Simulation summary

WC gives tetragonal Bi₂TlIn (I-42d, #122) a density of states within about 0.2 eV of the Fermi level of 0.177 states/eV per atom.
AM05 gives orthorhombic Ni₂AuSr₂ (Immm, #71) a density of states within about 0.2 eV of the Fermi level of 0.550 states/eV per atom.
DFT (LDA) predicts that tetragonal Ge₂SiC (P-4m2, #115) (P = 12 GPa) has a density of states within about 0.2 eV of the Fermi level of 0.060 states/eV per atom.
HSE12+SOC predicts that tetragonal GaCu₂BaS₄ (I-42m, #121) has a density of states within about 0.2 eV of the Fermi level of 0.366 states/eV per atom.